First-principles data

With r²SCAN+rVV10, we obtain for Ge3TeSe2 [P3m1] a formation energy of -0.13 eV per atom.
With r²SCAN, we obtain for TlMoO₆P [#70] a formation energy of -2.07 eV per atom.
Calculations on barium hexagallate [#186] with HSE yield a formation energy of -2.03 eV per atom.
With r²SCAN+rVV10, we obtain for AgYTe₂ [#113] a formation energy of -1.08 eV per atom.
Calculations on Sc₅AsSe₅ [#12] with r²SCAN+rVV10 yield a formation energy of -1.91 eV per atom.
Calculations on HgLa₄Te₃ [#65] with r²SCAN+rVV10 yield a formation energy of -1.52 eV per atom.
Calculations on La2YSb2 [P4/mbm] with r²SCAN yield a formation energy of -1.23 eV per atom.
Calculations on Ti2ZnN [P63/mmc] with GGA-PBEsol yield a formation energy of -1.14 eV per atom.
Calculations on MoDyB₄ [#55] with r²SCAN yield a formation energy of -0.69 eV per atom.
With r²SCAN+rVV10, we obtain for Bi₂SnCd [#122] a formation energy of 0.08 eV per atom.
With rev-vdW-DF2, we obtain for lanthanum tritelluride [#63] a formation energy of -1.10 eV per atom.
Calculations on In [Fm-3m] with r²SCAN+rVV10 yield a formation energy of 0.00 eV per atom.
Calculations on Cd₂HgO₃ [#166] with HSE yield a formation energy of -0.80 eV per atom.
With r²SCAN+rVV10, we obtain for Y₄Te₂SeS₄ [#12] a formation energy of -2.06 eV per atom.
With HSE06+D3, we obtain for Ga₄HgAs₄Se [#160] a formation energy of -0.39 eV per atom.
With HSE, we obtain for rutile iron difluoride [#136] a formation energy of -2.60 eV per atom. As measured, it has a formation enthalpy of -703 kJ/mol, or -2.43 eV/atom (298 K).
With r²SCAN+rVV10, we obtain for Si₂TeS₂ [#9] a formation energy of -0.17 eV per atom.
Calculations on Ir₂CuTe₄ [#227] with r²SCAN yield a formation energy of -0.29 eV per atom.
Calculations on AlFeMn [#194] with r²SCAN yield a formation energy of -0.17 eV per atom.
With r²SCAN, we obtain for chalcopyrite zinc silicon diarsenide [#122] a formation energy of -0.28 eV per atom. As measured, it has a formation enthalpy of -92.9 kJ/mol, or -0.241 eV/atom.
With r²SCAN, we obtain for γ-YPS a formation energy of -3.50 eV per atom.
Calculations on Sn₂CuZr [#129] with r²SCAN yield a formation energy of -0.33 eV per atom.
Calculations on InZnTi₂ [#123] with r²SCAN yield a formation energy of -0.27 eV per atom.
With r²SCAN, we obtain for Ti₅HfC₄ [#8] a formation energy of -0.89 eV per atom.
With r²SCAN+U+rVV10, we obtain for Fe₂O₄B [#14] a formation energy of -1.99 eV per atom.
Calculations on RuCoSrO₅ [#15] with r²SCAN+U yield a formation energy of -1.77 eV per atom.
With r²SCAN, we obtain for lanthanum oxytelluride [#139] a formation energy of -3.30 eV per atom.
Calculations on Cr₄GaTe₈ [#216] with r²SCAN yield a formation energy of -0.43 eV per atom.
With r²SCAN+rVV10, we obtain for InAsSe [Pbam] a formation energy of -0.43 eV per atom.
Calculations on Tb₅S₇ [#12] with r²SCAN+rVV10 yield a formation energy of -2.43 eV per atom.
With r²SCAN, we obtain for Pd₁₃Te₂ [#2] a formation energy of -0.15 eV per atom.
With r²SCAN+U, we obtain for triiron tetraoxide [#74] a formation energy of -1.65 eV per atom. Experimentally, Fe3O4 (cubic, Fd-3m) has a formation enthalpy of -1117 kJ/mol (293 K).